First-principles data

## splitting of CF$_{3}$C(O)CCO* into co-products CC(CF$_{3}$)O* and CO* on the (211) face of iridium
harmonic transition-state theory on optB88-vdW//rev-vdW-DF2 results
remark: the same calculation in rev-vdW-DF2 missed its lab check on barriers
log10 k$_{fwd}$ (s⁻¹) at 200 °C: 7.4
log10 k$_{fwd}$ (s⁻¹) at 300 °C: 8.6
log10 k$_{fwd}$ (s⁻¹) at 400 °C: 9.4
log10 of the backward rate constant in site⁻¹ s⁻¹ at 300 °C and unit coverages: -3.7

## surface reaction AlH(CH$_{3}$)$_{2}$I* + Cu* → AlH(CH$_{3}$)I* + Cu(CH$_{3}$)* on the Al-terminated (001) surface of θ-CuAl$_{2}$
harmonic transition-state theory on rev-vdW-DF2 results
remark: this method missed its lab check on barriers; the surface itself rearranges; the saddle is only one stage's, and another may be higher; DFT didn't follow the whole path
log10(k$_{f}$/s⁻¹) at 200 °C, per site at unit coverages: 6.4
log10(k$_{f}$/s⁻¹) at 300 °C, per site at unit coverages: 7.4
log10(k$_{f}$/s⁻¹) at 400 °C, per site at unit coverages: 8.1

## reaction RhCp(CO)2* + O* → Rh(CO)2* + cyclo[CH(O)CHCHCHCH]* on Rh(111) precovered with 5.1 O per nm², supercell area of 1.57 nm²
harmonic transition-state theory on RPBE//rev-vdW-DF2 results
remark: the barrier may be too low, as DFT didn't follow the whole path; DFT didn't follow the whole path; may be too fast, as any rise to the separated fragments isn't counted
log10(k$_{f}$/s⁻¹) at 200 °C, per site at unit coverages: -12.3
log10(k$_{f}$/s⁻¹) at 300 °C, per site at unit coverages: -7.8
log10(k$_{f}$/s⁻¹) at 400 °C, per site at unit coverages: -4.7

## surface reaction CHC* + O* ⟶ C2* + OH* on the Ni(111) slab
harmonic transition-state theory on RPBE//rev-vdW-DF2 results
log10(k$_{f}$/s⁻¹) at 200 °C, per site at unit coverages: -2.5
log10(k$_{f}$/s⁻¹) at 300 °C, per site at unit coverages: 0.3
log10(k$_{f}$/s⁻¹) at 400 °C, per site at unit coverages: 2.3
log10 of the backward rate constant in site⁻¹ s⁻¹ at 300 °C and unit coverages: 6.6

## formation of C2* and adsorbed atomic carbon from CCC* on Ru/Si-terminated RuSi(110) (structure type CsCl)
harmonic transition-state theory on RPBE//rev-vdW-DF2 results
remark: the barrier may be too low, as DFT didn't follow the whole path
log10 k$_{fwd}$ (s⁻¹) at 200 °C: -5.1
log10 k$_{fwd}$ (s⁻¹) at 300 °C: -1.9
log10 k$_{fwd}$ (s⁻¹) at 400 °C: 0.4
log10 of the backward rate constant in site⁻¹ s⁻¹ at 300 °C and unit coverages: 1.0

## H$_{2}$O* + O* → 2 OH* on the Si-terminated Mo$_{5}$Si$_{3}$(110) surface
harmonic transition-state theory on RPBE//rev-vdW-DF2 results
log10(k$_{f}$/s⁻¹) at 200 °C, per site at unit coverages: 7.7
log10(k$_{f}$/s⁻¹) at 300 °C, per site at unit coverages: 8.4
log10(k$_{f}$/s⁻¹) at 400 °C, per site at unit coverages: 8.9
log10 of the backward rate constant in site⁻¹ s⁻¹ at 300 °C and unit coverages: 6.1

## reaction Ru(C2H5)Cp(CO)2* → Ru(CH3CH)Cp(CO)2* + H* on Ru(0001) precovered with 3.8 NH per nm², supercell area of 1.59 nm²
harmonic transition-state theory on optB88-vdW//rev-vdW-DF2 results
remark: the same calculation in rev-vdW-DF2 missed its lab check on clean surfaces' barriers; may be too fast, as any rise to the separated fragments isn't counted
log10 k$_{fwd}$ (s⁻¹) at 200 °C: 7.0
log10 k$_{fwd}$ (s⁻¹) at 300 °C: 8.2
log10 k$_{fwd}$ (s⁻¹) at 400 °C: 9.0
log10 of the reactive uptake coefficient at 300 °C, excluding site blocking by the layer: 0.0

## the reaction Al(CH3CH(CH2)CH3)(CH3)* → Al(CH3)* + CH3CH(CH2)CH3* on Al-terminated Al3Ta(110)
harmonic transition-state theory on RPBE//rev-vdW-DF2 results
remark: no saddle was found on the path
log10 k$_{fwd}$ (s⁻¹) at 200 °C: 12.7
log10 k$_{fwd}$ (s⁻¹) at 300 °C: 13.0
log10 k$_{fwd}$ (s⁻¹) at 400 °C: 13.1
log10 of the backward rate constant in site⁻¹ s⁻¹ at 300 °C and unit coverages: 12.2